DFT results

PBEsol ΔSCF on r²SCAN+rVV10 geometries predicts that an N atom (in C8H21N2Sn; bonded to 2 C and Sn; accepting an H bond from O; one of 2 alike) of the adsorbed product of the step O-H* + Sn(tBu)(NMe2)3 → O-Sn(tBu)(NMe2)2* + HNMe2 on (101) face of alpha-cristobalite SiO2 carrying 4.9 hydroxyls per square nanometre as single silanols (at a coverage of 0.61/nm²) (remark: its lab check passed, but had no case like this; the product may have lower forms) has a core-level N 1s binding energy (from the vacuum level of the adsorbate-free surface, calibrated to one measured line) of 404.30 eV. PBEsol ΔSCF on r²SCAN+rVV10 geometries predicts that a surface N atom (bonded to 3 Si; 2.0 Å below the adsorbate-free surface's top heavy atom; N-Si 1.73 to 1.75 Å) beside intact adsorbed O3 on clean β-Si3N4(10-10) slab (at a coverage of 0.76/nm²) (remark: its lab check passed, but had no case like this; a bond of the surface opens) has a core-level N 1s binding energy (from the vacuum level of the adsorbate-free surface, calibrated to one measured line) of 403.26 eV and a core-level N 1s binding-energy shift (relative to the substrate's own line) of -0.40 eV. PBEsol ΔSCF on r²SCAN+rVV10 geometries predicts that a surface N atom (bonded to 5 Ti, and to W of the adsorbate; level with the adsorbate-free surface's top heavy atom) beside the adsorbed product of the step WF6 → WF5* + F* on pristine TiN (100) facet (at a coverage of 0.86/nm²) (remark: its lab check passed, but had no case like this; the program warned about the relaxation's electronic state; the product may have lower forms) has a core-level N 1s binding energy (from the Fermi level, calibrated to one measured line) of 398.05 eV and a core-level N 1s binding-energy shift (relative to the substrate's own line) of 0.62 eV. HSE06 ΔSCF on r²SCAN+rVV10 geometries gives an N atom (in C6H18N3Ti; bonded to 2 C and Ti; one of 3 alike) of the adsorbed product of the step Ge-H* + Ti(NMe2)4 → Ge-Ti(NMe2)3* + HNMe2 on H-covered Ge(100)-p(2×1) with all dimers doubly occupied (one H per dimer Ge) (at a coverage of 0.78/nm²) (remark: its lab check passed, but had no case like this; the product may have lower forms) a core-level N 1s binding energy (from the vacuum level of the adsorbate-free surface, calibrated to one measured line) of 402.92 eV. PBEsol ΔSCF on r²SCAN+rVV10 geometries gives an N atom (in C8H23N2Si; bonded to H, 2 C and Si; donating an H bond to O) of reacted SiH2(NEt2)2 (turned into C8H23N2Si (with H from the slab, on Ga and O)) on amorphous InGaZnO4 with 6.9 OH per nm² (coverage 0.43 per nm²) (remark: its lab check passed, but had no case like this; one small patch, and a learned potential made the glass; the surface is metastable, as it has a lower form; other products may be lower) a core-level N 1s binding energy (from the vacuum level of the adsorbate-free surface, calibrated to one measured line) of 404.46 eV. PBEsol ΔSCF on r²SCAN+rVV10 geometries predicts that an N atom (in C4H13N2OTi; bonded to 2 C and Ti; one of 2 alike) of the adsorbed product of the step O-Ti(NMe2)3* + OH → O-Ti(NMe2)2(OH)* + NMe2 (earlier: Ti(NMe2)4 binds at O-H and loses NMe2 as HNMe2) on anatase TiO2(001) hydroxylated to 4.7 terminal OH groups/nm² (at a coverage of 0.78/nm²) (remark: its lab check passed, but had no case like this; the real surface's full reconstruction is left out; the product may have lower forms) has a core-level N 1s binding energy (from the vacuum level of the adsorbate-free surface, calibrated to one measured line) of 403.01 eV. PBEsol ΔSCF on r²SCAN+rVV10 geometries gives an N atom (bonded to 2 C and Zr; one of 2 alike) of intact adsorbed Zr(NEtMe)4 on hydroxylated monoclinic ZrO2(-111) surface (4.5 bridging OH/nm²) (at a coverage of 0.75/nm²) (remark: its lab check passed, but had no case like this; a bond of the surface opens) a core-level N 1s binding energy (from the vacuum level of the adsorbate-free surface, calibrated to one measured line) of 402.34 eV. RPBE ΔSCF on r²SCAN+rVV10 geometries predicts that an N atom (bonded to H, C and Si, and to Ta of the surface; one of 2 alike) of intact adsorbed SiH2(NHtBu)2 on distorted cubic TaN(100) without adsorbates (at a coverage of 0.65/nm²) (remark: its lab check passed, but had no case like this; the thin slab distorts; the surface is metastable, as it has a lower form; the slab is probably too thin, so it may be 0.4 eV off; the hole is probably overscreened in this small cell) has a core-level N 1s binding energy (from the Fermi level, calibrated to one measured line) of 399.84 eV and a core-level N 1s binding-energy shift (relative to the substrate's own line) of 1.39 eV.